Crystal  Space group  System  Theory  Remark  Result  observed
Ga₄Sb₃N  P4̄3m, cubic  -  DFT-PBEsol  without LO-TO splitting  top optical phonon 410 cm-1  -
ZrTiSn₂S₈  P2/m, monoclinic  +0.8% biaxial strain parallel to (001)  PBE+D3(BJ)  -  longest distance from S to its first shell of neighbours 2.632 Å; strain normal to the (001) plane -0.656 %  -
ordered In₀.₅Ga₀.₅Se  -  nanosheet, +1.5% equibiaxial in-plane strain  PET-MAD-S 1.6+D3(BJ) (machine-learned potential)  -  energy relative to the unstrained cell 3.694 meV/atom; mean in-plane stress, positive in tension 1.166 N/m  -
L10 FeNi  P4/mmm  -2% uniaxial strain along [110]  DFT-PBEsol  -  net moment 1.56 μB/atom  unstrained Fe0.5Ni0.5 (alloy, Fm-3m): saturation moment per atom 1.56 μB (single crystal, 300 K, disordered, volume magnetization)